## Ra$_{2}$P$_{2}$PoS$_{5}$ (#1)
r2SCAN+D4 results
total magnetic moment per atom: 0.00 μB/atom

## Zn$_{3}$H$_{2}$Cl$_{4}$ (#84)
r²SCAN results
total magnetic moment per atom: 0.00 μB/atom

## Eu$_{2}$AsI (#166)
r²SCAN results
total magnetic moment per atom: 3.50 μB/atom

## Cs$_{2}$HgSn$_{2}$ (#111)
r²SCAN results
total magnetic moment per atom: 0.00 μB/atom